DFT results

With PBEsol+D3(BJ)-ATM, we obtain for Cu$_{3}$Si in P6$_{3}$/mmc a volume of 11.2 Å^3/atom.
Calculations on a (100) slab of MgHg$_{2}$S$_{3}$ in Cmc2$_{1}$ (t$_{film}$ = 18.4 Å) with N12 yield a calculated minimum vertical band gap of 1.377 eV.
With HSE, we obtain for a (010) slab of Ni$_{5}$As$_{2}$ in Ibam (t$_{film}$ = 11.2 Å) a density of states within about 0.2 eV of the Fermi energy of 0.339 states/eV per atom.
With GGA-PBEsol, we obtain for scandium-site lutetium (next to 4 Cu, 7 Ga and 4 Sc) in Sc$_{3}$Cu$_{2}$Ga$_{3}$ in Cmcm (on 1 of 18 sublattice sites) a density of states within about 0.4 eV of the Fermi energy of 0.664 states/eV per atom.
With HSE, we obtain for neutral interstitial copper in Cd$_{2}$Hg$_{2}$STe$_{3}$ in Pmm2 (supercell of 32 atoms) a calculated maximum bandgap in the neighbourhood of the Fermi energy of 0.456 eV and a calculated energy of the lowest unoccupied state relative to the highest occupied state of 0.000 eV.
Calculations on Zn$_{2}$Y$_{3}$InGe$_{2}$N$_{8}$ in C2 with r²SCAN yield an average distance between Y and its 4 nearest neighbours of 2.224 Å and an average distance between In and its 4 nearest neighbours of 2.160 Å.
With mBEEF, we obtain for a neutral tellurium-on-arsenic antisite defect in Sr$_{4}$As$_{2}$Te in I4$_{1}$/amd (vs. pure elements, 28 atoms/cell) (remark: doubtful: it includes the strain energy of another functional's geometry) a defect formation enthalpy ΔH$_{f}$ of 0.11 eV.
Calculations on a neutral niobium-site vacancy in Nb$_{2}$WMo in P4/mmm (vs. pure elements, 32 atoms/cell) with rev-vdW-DF2 (remark: doubtful: it includes the strain energy of another functional's geometry) yield a defect formation enthalpy ΔH$_{f}$ of 4.70 eV.
Calculations on a neutral Si vacancy (4-fold site) in SnGe2Si3N8 in Imm2 (28-atom cell, from the pure elements) with N12 (remark: doubtful: it includes the strain energy of another functional's geometry) yield a defect formation enthalpy ΔH$_{f}$ of 7.23 eV.
With HSE, we obtain for a neutral selenium-site vacancy (next to 3 Hg and 1 Mg) in MgHgSe$_{2}$ in Pmn2$_{1}$ (supercell of 32 atoms) a calculated maximum bandgap in the neighbourhood of the Fermi energy of 1.829 eV and a calculated energy of the lowest unoccupied state relative to the highest occupied state of 1.829 eV.
With MGGAC, we obtain for PtPdTeSe3 in Pc a density of states within about 0.4 eV of the Fermi energy of 0.247 states/eV per atom.
With r²SCAN, we obtain for Bi$_{4}$SiGeO$_{10}$ in Cm (remark: doubtful) an effective mass of electrons of 0.57 mₑ.
Calculations on a sheet of LuScS$_{2}$Br$_{2}$ in Pmm2 (layer count 1) with HSE06+D3(BJ) yield an electron affinity of 4.08 eV.
Calculations on a sheet of GaCl in C2/m (4L) with MS0 yield an electron affinity of 3.85 eV.
Calculations on a neutral sulfur-on-selenium antisite defect (site 5 of 5) in CdZn$_{5}$SSe$_{5}$ in Cm (vs. pure elements, 36 atoms/cell) with MACE-MPA-0 (machine-learned potential) yield a defect formation enthalpy ΔH$_{f}$ of -0.05 eV.
With r²SCAN, we obtain for neutral interstitial hydrogen in AlGa in R-3m (-1.5% biaxial strain in the (0001) plane (cubic {111}), 32-atom supercell) a density of states within about 0.4 eV of the Fermi energy of 0.371 states/eV per atom.